Simulation summary

DFT-r2SCAN predicts that Sr$_2$CuIrIn$_4$ in Amm2 has a crystal density of 7.611 g/cm3, a mean nearest-neighbor separation of 2.838 angstrom, an a-axis length of 7.818 angstrom, a cell parameter along the b axis of 4.439 angstrom, a lattice constant c of 11.20 angstrom and an average distance from the Cu site to its 9 nearest neighbors of 2.929 angstrom. DFT-PBEsol predicts that ScAgOSe in P4/nmm has a lowest zone-centre optic mode frequency (negative when imaginary) of 20.73 cm⁻¹.